DFT results

HP3-SiS2, In_Si, 1 out of 16 | HSE06 | total magnetic moment per cell 1 μB | largest on-site spin moment 0.095 μB